GGA-PBE predicts that the monoclinic ordered CGe<sub>0.5</sub>Si<sub>2.5</sub> (010) surface (Cm) (film 3.5 angstroms in thickness) has a surface energy of 0.93 J/m2.
r²SCAN predicts that the tetragonal YCuAs<sub>2</sub> (100) surface (P4/nmm) (film 5.8 angstroms in thickness) has a surface energy of 1.30 J/m2.
PET-OMAD-S (machine-learned potential) predicts that the orthorhombic Te (100) surface (Cmmm) (film 11.3 angstroms in thickness) has a surface energy of 0.32 J/m2.
r²SCAN gives the (001) surface of IrTe2 (C2/m) (8.8 Å film) (remark: doubtful: it includes the strain energy of another functional's geometry) a surface energy of 0.81 J/m2.
MACE-MPA-0 (machine-learned potential) gives the (101) surface of L10 NiFe (P4/mmm) (10.1 Å film) a surface energy of 2.27 J/m2.
r²SCAN gives the (10-10) surface of MnNbC2 (P63/mmc) (7.3 Å film) (remark: doubtful: it includes the strain energy of another functional's geometry) a surface energy of 2.04 J/m2.
GGA-PBEsol gives the hexagonal ordered Hf<sub>0.5</sub>Zr<sub>0.5</sub> (11-20) surface (P-6m2) (film 9.6 angstroms in thickness) (remark: doubtful: it includes the strain energy of another functional's geometry) a surface energy of 1.92 J/m2.
GGA-PBE predicts that the cubic CaF<sub>2</sub> (110) surface (Fm-3m) (film 9.4 angstroms in thickness) (remark: doubtful: it includes the strain energy of another functional's geometry) has a surface energy of 0.65 J/m2. Experiment gives CaF2 (Fm-3m) a surface energy of 0.45 J/m² (298 K).
r²SCAN predicts that the tetragonal LaC<sub>2</sub> (110) surface (film 11.0 angstroms in thickness) has a surface energy of 0.66 J/m2.
MACE-MPA-0 (machine-learned potential) predicts that the trigonal NaCrS<sub>2</sub> (11-20) surface (P-3m1) (film 7.0 angstroms in thickness) has a surface energy of 0.67 J/m2.
LDA gives the rhombohedral ordered Sc<sub>0.5</sub>Al<sub>0.5</sub>N (11-20) surface (R-3m) (film 6.0 angstroms in thickness) (remark: doubtful: it includes the strain energy of another functional's geometry) a surface energy of 2.84 J/m2.
GGA-PBE gives the orthorhombic MnWSi<sub>2</sub> (010) surface (Amm2) (film 9.0 angstroms in thickness) (remark: doubtful: it includes the strain energy of another functional's geometry) a surface energy of 2.61 J/m2.
RPBE predicts that the rhombohedral CuGaTe<sub>2</sub> (11-20) surface (R-3m) (film 8.1 angstroms in thickness) (remark: doubtful: it includes the strain energy of another functional's geometry) has a surface energy of 0.15 J/m2.
GGA-PBE gives the hexagonal KMo<sub>3</sub>Te<sub>3</sub> (0001) surface (P6<sub>3</sub>/m) (film 6.8 angstroms in thickness) (remark: doubtful: it includes the strain energy of another functional's geometry) a surface energy of 0.74 J/m2.
GGA-PBE gives the orthorhombic CoFe (010) surface (Cmmm) (film 8.1 angstroms in thickness) a surface energy of 2.27 J/m2.
PET-OMat-S (machine-learned potential) gives the (100) surface of LaAuSb2 (P4/nmm) (6.6 Å film) a surface energy of 0.64 J/m2.
GGA-PBE gives the (100) surface of SrZnPF (P4/nmm) (8.1 Å film) a surface energy of 0.67 J/m2.
GGA-PBEsol predicts that the rutile VO<sub>2</sub> (001) surface (P4<sub>2</sub>/mnm) (film 6.8 angstroms in thickness) (remark: doubtful: it includes the strain energy of another functional's geometry) has a surface energy of 1.50 J/m2.
GGA-PBE predicts that the orthorhombic IrNiSi<sub>2</sub> (010) surface (Pmc2<sub>1</sub>) (film 12.0 angstroms in thickness) has a surface energy of 2.59 J/m2.
GGA-PBEsol gives the (010) surface of FeB-type YPt (Pnma) (4.5 Å film) a surface energy of 1.48 J/m2.
PET-OMat-S (machine-learned potential) predicts that the rock-salt VC (001) surface (Fm-3m) (film 14.4 angstroms in thickness) has a surface energy of 1.00 J/m2. In experiments on VC (Fm-3m), the mean surface energy is 1.35 J/m².
MACE-MPA-0 (machine-learned potential) gives the (100) surface of Rb2CdCl4 (I4/mmm) (5.2 Å film) a surface energy of 0.13 J/m2.
MACE-MPA-0 (machine-learned potential) gives the monoclinic ZnSnO<sub>3</sub> (100) surface (C2/m) (film 12.6 angstroms in thickness) a surface energy of 0.67 J/m2.
PET-OMAD-S (machine-learned potential) predicts that the rhombohedral ScNbC<sub>2</sub> (11-20) surface (R-3m) (film 7.9 angstroms in thickness) has a surface energy of 3.18 J/m2.
GGA-PBEsol gives the fcc Rh (110) surface (film 5.3 angstroms in thickness) a surface energy of 2.96 J/m2.
LDA predicts that the beta-GaN (110) surface (film 11.1 angstroms in thickness) (remark: doubtful: it includes the strain energy of another functional's geometry) has a surface energy of 2.25 J/m2.
r²SCAN gives the orthorhombic HfWO<sub>4</sub> (010) surface (Cmmm) (film 3.5 angstroms in thickness) a surface energy of 1.30 J/m2.
LDA gives the fcc Cu (111) surface (film 10.3 angstroms in thickness) (remark: doubtful: it includes the strain energy of another functional's geometry) a surface energy of 1.83 J/m2. Measurements on Cu (Fm-3m) find a mean surface energy of 1.67 J/m² (solid-vapour, used for boundary data at 1065 C).
WC predicts that the C54 TiSi<sub>2</sub> (100) surface (film 3.6 angstroms in thickness) (remark: doubtful: it includes the strain energy of another functional's geometry) has a surface energy of 2.15 J/m2.
PBE+D3 gives the (110) surface of chalcopyrite AgGaS2 (I-42d) (4.1 Å film) (remark: doubtful: it includes the strain energy of another functional's geometry) a surface energy of 0.60 J/m2.
rigid-ion Morse (force field) predicts that the B1 ZnO (110) surface (film 4.6 angstroms in thickness) has a surface energy of 1.98 J/m2.
GGA-PBEsol predicts that the trigonal Si<sub>2</sub>CGe (11-20) surface (P3m1) (film 3.4 angstroms in thickness) has a surface energy of 0.49 J/m2.